Simulation summary

Ga8P2As4BiSb in I-42m by DFT (r2SCAN) → electron effective mass 0.04 m₀
GaLa2Se4Y3 in No. 8 by N12 → DOS within ~0.4 eV of EF 0.468 states/eV per atom
AlMgO4Sc in No. 74, neutral vacancy on the scandium sublattice, supercell size: 28 atoms by hybrid DFT (HSE06) → computed largest energy gap near the Fermi level 3.378 eV, computed gap between the highest occupied and lowest unoccupied levels 0.000 eV, total spin magnetic moment of the cell 3 μ_B, largest on-site spin moment 0.680 μ_B
TiNb2Sn in P42/mmc, neutral Sn-on-Nb antisite, 32-atom cell, from the pure elements by r²SCAN+SOC (remark: doubtful: it includes the strain energy of another functional's geometry) → E_f 0.2 eV